DFT results

When C on O's site next to interstitial H in HfZrO4 in Pc (polar orthorhombic phase, Hf and Zr in alternate (001) planes, charge -1, at a 4-fold site of O, C1 symmetry, local vibrational mode: the 3rd highest of 3) is calculated with r²SCAN (remark: its lab check passed, but had no case like this; may lie within the host's longitudinal optical band), the mode frequency (harmonic) is 793 cm-1. When the gas-phase reaction Bi(OtBu)3 + HF → BiF(OtBu)2 + tBuOH is calculated with PBE0-D3(BJ) (remark: not checked against measurements), the reaction enthalpy at 298 K is -41.0 kJ/mol and the reaction entropy change at 298 K, 1 bar is 44 J/(mol K). When the reaction Si-O + HF → Si-F + H-O of one molecule with one Si-O bond in phosphosilicate glass (PSG) with P:Si = 1:8 (Si32P4O74 model) (at one 1.6 Å bond picked as typical, with the attacked Si bonded to 4 O, and the leaving O to 2 Si at an angle of 156° to the bond, with the molecule beside it, before it reacts) is calculated with r2SCAN+rVV10 (remark: the glass is a bond-switching model), the partial charge of the attacked silicon from Bader analysis is 3.29 e, the partial charge (Bader) on the leaving O is -1.63 e, the atoms-in-molecules (AIM) net charge of the molecule's fluorine is -0.80 e and the q_Bader(transferred H) is 0.76 e. We ran ωB97M-V//ωB97X-D3(BJ) on the gas-phase dissociative electron attachment e⁻ + GaBr3(thf) → GaBr2(thf)⁻ (as loosely held pieces) + Br (thf: tetrahydrofuran) (remark: not checked against measurements) and found that its Eth (thermochemical, 0 K) is 1.06 eV. We ran rev-vdW-DF2 on r2SCAN+rVV10 geometries on an isolated Pd atom on suspended defect-free single-layer h-BN, strained 4% biaxially in tension (remark: not checked against measurements) and found that its penetration barrier through the sheet from the landing site is 6.01 eV. When the LaH(NH2) + H channel of gas-phase LaH2(NH2) dissociation is calculated with B2GP-PLYP-D3(BJ)//ωB97X-D3(BJ) (remark: not checked against measurements), the dissociation energy at 0 K is 2.82 eV. When Cu_Al in α-Al2O3 is calculated with r²SCAN, the Bader charge of the Cu atom in charge state +2 is 1.52 e, the Bader charge of the Cu atom in charge state +1 is 1.49 e, the Bader charge of the Cu atom in charge state 0 is 1.47 e, the Bader charge of the Cu atom in charge state -1 is 1.23 e and the Bader charge of the Cu atom in charge state -2 is 0.68 e. When the gas-phase reaction Se(vinyl)Cl → SeCl + vinyl is calculated with a collision-limit estimate on ωB97M(2)//PBE0-D3(BJ) (remark: not checked against measurements), the log10 of an upper bound on the high-pressure rate constant in s⁻¹ at 200 °C is -15.4, the log10 of an upper bound on the high-pressure rate constant in s⁻¹ at 300 °C is -9.5 and the log10 of an upper bound on the high-pressure rate constant in s⁻¹ at 400 °C is -5.4. When MoO2Cl2 adsorbed on a full inhibitor layer of methanesulfonic acid (bound by MeSO3H + NH2* → CH3SO3* + NH3; 3.4 per nm²) on a-Si3N4 with 4.3 NH2/nm² and 4.3 NH/nm² (1.16 nm² cell) is calculated with r2SCAN+rVV10 (remark: one patch of a glass that a learned potential made; the slab has a lower form), the shortest adsorbate–surface O–H distance (O of the adsorbate, H of the surface) is 2.26 Å, the shortest distance from the molecule's Mo to an inhibitor's O is 2.43 Å, the vertical distance of the precursor's Mo above the undisturbed layer's highest heavy atom is 0.3 Å and the sum of the Bader net atomic charges over the adsorbed molecule is -0.03 e. We ran CCSD(T)//ωB97X-D3(BJ) on the SnFCl2 + F channel of gas-phase SnF2Cl2 dissociation (remark: not checked against measurements) and found that its dissociation energy at 0 K is 4.71 eV. We ran r2SCAN+rVV10 on Al-substituted m-phase ZrO2 (P21/c) with an Al cation fraction of 6.25% and a compensating O-vacancy fraction of 1.56% (clamped to the polar phase's (111) plane at +3% biaxial strain, in its own lowest orientation, one quasi-random Zr30Al2O63 cell) and found that its average transverse effective charge Z*T of Al is 3.35 e, its average transverse effective charge Z*T of Zr is 5.27 e and its average transverse effective charge Z*T of O is -2.61 e. When Vac_W in W in Im-3m is calculated with LAK + defect scattering theory (remark: spin-orbit coupling would change it), the residual resistivity increase per at.% of defects, dilute limit is 18.3 μΩ cm per at.%. We ran ωB97M-V//ωB97X-D3(BJ) on the gas-phase dissociation CH2Ph⁻ → C7H6 (SMILES [CH]c1ccccc1) + H⁻ (parent molecule: benzyl radical) (remark: not checked against measurements; a ground state's spin is unsure) and found that its fragmentation energy at 0 K is 4.82 eV. When O_1 on Ti(0001) is calculated with RPBE (remark: the same calculation in r2SCAN+rVV10 missed its lab check on barriers), the minimum activation energy for surface diffusion by hopping is 0.642 eV. When O_i–Si_Ga in InGaZnO4 in P2/m (Ga and Zn ordered in rows, charge -1, on the O site with 2 Ga at 1.89 to 1.90 Å and 2 Zn at 1.99 to 2.34 Å) is calculated with r²SCAN, the q_Bader(O) for one atom 3.5 Å from the defect center is -1.31 e, the q_Bader(O) for one atom 3.6 Å from the defect center is -1.30 e, the q_Bader(O) for one atom 3.8 Å from the defect center is -1.31 e and the q_Bader(O) for one atom 5.1 Å from the defect center is -1.30 e. We ran LAK on r2SCAN geometries on an In atom (bonded to 6 O at 2.10 to 2.41 Å) (the higher in coupling of 2 such) in amorphous In-Ga-O with In:Ga = 3:1 (defect-free, quenched sample 4) (remark: such values missed their lab check, which had only other elements; a learned potential made the glass) and found that its ¹¹⁵In nuclear quadrupole coupling constant (C_Q) is 157 MHz. When interstitial Mo in monoclinic HfO2 in P21/c (net spin 1 μB at charge +3 and 2 μB at charge +2, in a metastable form at charge +3) is calculated with r²SCAN (remark: such barriers missed their lab check, and real ones can be far lower), the classical electron-capture energy barrier from the crossing of the configuration-coordinate curves, initial charge +3 is 1.01 eV and the Marcus-theory energy barrier to electron capture, initial charge +3 is 0.93 eV. We ran HSE06 on r2SCAN geometries on an H atom (neighbours Zn at 1.70 Å (which has 5 O), In at 2.07 Å (4 O), In at 2.43 Å (5 O); nearest O at 2.40 and 2.41 Å) with the most spin in its sphere at interstitial H (charge 0; as H on metal; nearest metals Zn at 1.7 Å, In at 2.1 Å, In at 2.4 Å, In at 3.0 Å and In at 3.3 Å) in amorphous In-Zn-O with In:Zn = 1:1 (remark: a learned potential made the glass; the structure isn't a minimum in HSE06; this form is never the stable one in HSE06) and found that its s contribution to the local spin moment in the PAW sphere is 0.192 electrons. When the reaction Si-O + H2O → Si-OH + H-O of one molecule with one Si-O bond in organosilicate glass (SiCOH) with CH2 as a quarter of its bridges (modelled as Si32C16O48H32) (at one 1.62 Å bond picked for a low product, with the attacked Si bonded to 4 O, and the leaving O to 2 Si at an angle of 162° to the bond, in the product) is calculated with r2SCAN+rVV10 (remark: the glass is a bond-switching model), the interatomic distance from the attacked Si center to the leaving-group O is 3.31 Å, the Si···O separation of the attacked centre and the guest molecule's O is 1.61 Å, the internuclear distance r from the transferred H to the O of the attacking molecule is 3.18 Å and the distance d(O–H) between the leaving and transferred atoms is 0.97 Å. We ran r2SCAN+rVV10 on lanthanum- and cerium-doped Pca2_1 Hf0.5Zr0.5O2 with the two dopants on 12.5% and 6.25% of the cation sites respectively and 3.12% of the O sites vacant for charge compensation (stress-free, one quasi-random Hf13Zr13La4Ce2O62 cell) (remark: the polar phase is strongly distorted) and found that its average transverse effective charge Z*T of La is 4.26 e, its average transverse effective charge Z*T of Hf is 5.27 e, its average transverse effective charge Z*T of Zr is 5.32 e, its average transverse effective charge Z*T of Ce is 5.28 e and its average transverse effective charge Z*T of O is -2.67 e. When SiOH adsorbed on Ru/Si-terminated CsCl-type RuSi(110) is calculated with rev-vdW-DF2 (remark: this method missed its lab check), the ΔEf (vs. H2O(g), SiH4(g), H2(g)) is -1.56 eV. When a surface Ir atom (bonded to 9 Ir, and to C and W of the adsorbate; 0.2 Å above the adsorbate-free surface's top heavy atom) beside reacted W(CO)6 (split into C4O4W (on Ir) and 2 × CO (on Ir)) on bare Ir(111) (coverage 0.98 per nm²) is calculated with r2SCAN on r2SCAN+rVV10 geometries (remark: other products may be lower), the ground-state Bader charge of Ir is -0.05 e and the Bader charge of Ir with the core hole (hole charge included) is -0.20 e. When O interstitial in amorphous Ga-Zn-O (Ga:Zn = 5:1) (at a site where it rests at charge 0 as a peroxide ion, with O bonded to Ga at 1.94 Å, Ga at 2.03 Å, and O bonded to Ga at 1.91 Å, Ga at 2.08 Å) is calculated with HISS (remark: a learned potential made the glass; not checked against measurements, and a related check on crystals missed; one site in one model), the E_CBM - E(0/−2) is 2.24 eV and the E(0/−2) - E_VBM is 2.15 eV. We ran transition-state theory on HSE06-D3(BJ)//r2SCAN+rVV10 on tricarbonyl(trimethylenemethane)ruthenium adsorbed on a full inhibitor layer of HCOOH (bound by HCOOH + OH* → CHO2* + H2O; 1.4 per nm²), less one molecule per cell, on methyl-terminated amorphous SiO2 with residual OH (2.8 Si-CH3 and 1.4 OH per nm²), a model of SiOCH (1.45 nm² cell, gas at 10 Pa) (remark: not checked against measurements; one patch of a glass that a learned potential made; the slab may have a lower form; with estimated vibrations) and found that its log10(equilibrium coverage) of the molecularly adsorbed species at 250 °C, as a fraction of sites and with reactions neglected is -8.8.